Simulation summary

compound & space group & method & remark & formation energy referenced to the Cm phases of Hf$_2$N$_2$O and Zr$_2$N$_2$O [meV per atom] \\
\hline
HfZr$_5$N$_6$O$_3$ & Cm & GGA-PBE & doubtful: it includes the strain energy of another functional's geometry & 2.442 \\